Computed values

- oxygen-doped wurtzite Al₀.₇₅Sc₀.₂₅N (6.25% of the anion sites) with 2.08% compensating cation vacancies, (0001) film at +2% biaxial strain, one quasi-random Al35Sc12N45O3 cell, uniform polarization reversal through the layered hexagonal structure: GGA-PBEsol half of the polarisation reversal 2P_s along the c-axis 98.8 μC/cm²
- wurtzite-type Al₀.₆₇Sc₀.₃₃N with yttrium substituted on 16.7% of the cation sites, (0001) film at -2% biaxial strain, one quasi-random Al24Sc16Y8N48 cell, uniform polarization reversal through the layered hexagonal structure: GGA-PBEsol half of the polarisation reversal 2P_s along the c-axis 101.9 μC/cm²
- wurtzite-type BeO with zinc substituted on 8.33% of the cation sites, stress-free, one quasi-random Be44Zn4O48 cell, uniform polarization reversal through the layered hexagonal structure: r²SCAN+rVV10 half of the polarisation reversal 2P_s along the c-axis 119.6 μC/cm², mean anion displacement between the two polarization states, relative to the cations 1.082 Å, anion effective charge Z_eff averaged over its displacement -1.98 e